Calculated properties

La$_{10}$Sn$_3$P$_3$ [P$\bar{6}$2m]
functional: DFT (r2SCAN)
interband ε$_2$ at 0.5 eV: 47
interband ε$_2$ at 0.75 eV: 25
interband ε$_2$ at 1 eV: 18
interband ε$_2$ at 1.25 eV: 21
interband ε$_2$ at 1.5 eV: 21
interband ε$_2$ at 2 eV: 14

MoPd$_3$ [I4/mmm]
functional: DFT (r2SCAN)
Mo–Pd nearest-neighbor distance: 2.73 Å
nearest-neighbour Pd–Pd distance: 2.73 Å